Computed values

Within HISS, Ga on As's site near the interface of pseudomorphic Al0.25Ga0.75As on GaAs(001) (4.9 Å into the Al0.25Ga0.75As from interface 1, at a site bonded to 1 Al + 3 Ga) (remark: one site in one model; shallow levels aren't counted) is found to have an equilibrium charge state with E_F = E_VBM of GaAs of 1 e and an equilibrium charge state with E_F at the conduction band edge of GaAs of -2 e.